Calculated properties

When the zinc indium aluminum oxide ZnInAlO4 (Imma) is calculated with HSE03, the calculated minimum direct energy gap is 3.607 eV.
We ran WC on a sheet of Mo2SeTe3 (-1% uniaxial strain along a shortest lattice vector) and found that its calculated minimum direct energy gap is 1.179 eV.
We ran vdW-DF on magnesium diiodide (MgI2) (R-3m) ((0001) biaxial strain, ε = -0.8%) and found that its calculated minimum direct energy gap is 3.853 eV.
When CGeSi14 (P-42m) is calculated with HSE06@PBE, the calculated minimum direct energy gap is 0.885 eV.
We ran SCAN on the titanium germanide TiGe (F-43m) and found that its calculated minimum direct energy gap is 0.410 eV.
When Li2P3 (C2/m) is calculated with GW (G₀W₀@PBE), the calculated minimum direct energy gap is 1.433 eV.
When rhombohedral bismuth iron oxide (R3c) ((0001) biaxial strain, ε = +1.5%) is calculated with r2SCAN, the calculated minimum direct energy gap is 1.856 eV.
When TiMoN2O2 (C2/m) (+1% biaxial strain in the (010) plane) is calculated with HSE06, the calculated minimum direct energy gap is 2.639 eV.
We ran GW (G₀W₀@PBE) on zirconium nitride fluoride (ZrNF) (F-43m) and found that its calculated minimum direct energy gap is 5.025 eV.
When the scandium indium nitride Sc2InN3 (I4/mmm) is calculated with GW (G₀W₀@PBE), the calculated minimum direct energy gap is 1.503 eV.
We ran PBE0@PBE on ordered Ga0.5Al0.5As (Cm) ((001) biaxial strain, ε = +2%) and found that its calculated minimum direct energy gap is 1.956 eV.
When the sodium lanthanum zirconium oxide NaLaZr2O6 (Amm2) is calculated with PBE, the calculated minimum direct energy gap is 3.616 eV.